Calculated properties

formula & space group & system & theory & r2SCAN direction-averaged lattice thermal conductivity κ$_L$ at 600 K [W m⁻¹ K⁻¹] \\
\hline
hexagonal Y$_2$O$_3$ & P$\bar{3}$m1, trigonal & temperature: 600 & Boltzmann equation in r²SCAN & 3 \\